[PET-OMAD-S (machine-learned potential)] MgAg2SnS4 (space group I222): formation energy from the elements = -0.50 eV per atom
[rSCAN] GeP2 (space group Pa-3): formation energy from the elements = 0.08 eV per atom
[SCAN+rVV10] TiAuIn2 (space group P4/mmm): formation energy from the elements = -0.37 eV per atom
[SevenNet-l3i5+D3(BJ) (machine-learned potential)] MgHfO3 (space group P4mm): formation energy from the elements = -2.91 eV per atom